Task: estimate the r2SCAN with spin–orbit coupling result for n-type carriers in protonated trititanate (space group C2/m).
Answer: 300 K Seebeck coefficient when doped to 1e+18 carriers per cubic centimeter -693 μV K⁻¹, 300 K Seebeck coefficient when doped to 1e+19 carriers per cubic centimeter -494 μV K⁻¹, 300 K Seebeck coefficient when doped to 1e+20 carriers per cubic centimeter -295 μV K⁻¹ and 300 K Seebeck coefficient when doped to 1e+21 carriers per cubic centimeter -95 μV K⁻¹

Task: estimate the r2SCAN with spin–orbit coupling result for n-type carriers in GeNb2O6 (space group Cc).
Answer: 300 K Seebeck coefficient when doped to 1e+18 carriers per cubic centimeter -711 μV K⁻¹, 300 K Seebeck coefficient when doped to 1e+19 carriers per cubic centimeter -513 μV K⁻¹, 300 K Seebeck coefficient when doped to 1e+20 carriers per cubic centimeter -317 μV K⁻¹ and 300 K Seebeck coefficient when doped to 1e+21 carriers per cubic centimeter -130 μV K⁻¹

Q: What does HSE06 with spin–orbit coupling give for n-type carriers in Sr3GaP3 (space group Cmce)?
A: The 300 K Seebeck coefficient when doped to 1e+18 carriers per cubic centimeter is -409 μV K⁻¹, the 300 K Seebeck coefficient when doped to 1e+19 carriers per cubic centimeter is -218 μV K⁻¹, the 300 K Seebeck coefficient when doped to 1e+20 carriers per cubic centimeter is -74 μV K⁻¹ and the 300 K Seebeck coefficient when doped to 1e+21 carriers per cubic centimeter is -33 μV K⁻¹.

Task: estimate the HSE06 with spin–orbit coupling result for valence-band holes in CuTaF6 (space group R-3) (remark: The holes are so heavy that they may hop rather than move in bands, which the calculation assumes).
Answer: 300 K Seebeck coefficient when doped to 1e+18 carriers per cubic centimeter 865 μV K⁻¹, 300 K Seebeck coefficient when doped to 1e+19 carriers per cubic centimeter 666 μV K⁻¹, 300 K Seebeck coefficient when doped to 1e+20 carriers per cubic centimeter 468 μV K⁻¹ and 300 K Seebeck coefficient when doped to 1e+21 carriers per cubic centimeter 269 μV K⁻¹

Task: estimate the r2SCAN with spin–orbit coupling result for n-type carriers in BaZnB2O5 (space group C2).
Answer: 300 K Seebeck coefficient when doped to 1e+18 carriers per cubic centimeter -410 μV K⁻¹, 300 K Seebeck coefficient when doped to 1e+19 carriers per cubic centimeter -219 μV K⁻¹ and 300 K Seebeck coefficient when doped to 1e+20 carriers per cubic centimeter -72 μV K⁻¹

Task: estimate the r2SCAN with spin–orbit coupling result for valence-band holes in orthorhombic perchlorate of potash (remark: The holes are so heavy that they may hop rather than move in bands, which the calculation assumes).
Answer: 300 K Seebeck coefficient when doped to 1e+18 carriers per cubic centimeter 801 μV K⁻¹, 300 K Seebeck coefficient when doped to 1e+19 carriers per cubic centimeter 603 μV K⁻¹, 300 K Seebeck coefficient when doped to 1e+20 carriers per cubic centimeter 405 μV K⁻¹ and 300 K Seebeck coefficient when doped to 1e+21 carriers per cubic centimeter 213 μV K⁻¹

Task: estimate the r2SCAN with spin–orbit coupling result for n-type carriers in Ba4VN4 (space group P-1) (remark: The undoped crystal's own electrons and holes change the coefficient by 10 μV/K or more up to 10¹⁹ per cm³ at 300 K, up to 10²⁰ at 600 K and up to 10²¹ at 900 K, and the second set's often at heavier doping and lower temperature too. Those values hang on the gap, and on giving electrons and holes the same relaxation time. r2SCAN usually makes a gap too narrow. HSE06 gives these bands a gap of 0.36 eV).
Answer: 300 K Seebeck coefficient when doped to 1e+18 carriers per cubic centimeter -107 μV K⁻¹, 300 K Seebeck coefficient when doped to 1e+19 carriers per cubic centimeter -289 μV K⁻¹, 300 K Seebeck coefficient when doped to 1e+20 carriers per cubic centimeter -165 μV K⁻¹ and 300 K Seebeck coefficient when doped to 1e+21 carriers per cubic centimeter -56 μV K⁻¹

Task: estimate the r2SCAN with spin–orbit coupling result for n-type carriers in perovskite potassium zinc trifluoride (space group Pm-3m).
Answer: 300 K Seebeck coefficient when doped to 1e+18 carriers per cubic centimeter -394 μV K⁻¹, 300 K Seebeck coefficient when doped to 1e+19 carriers per cubic centimeter -204 μV K⁻¹ and 300 K Seebeck coefficient when doped to 1e+20 carriers per cubic centimeter -64 μV K⁻¹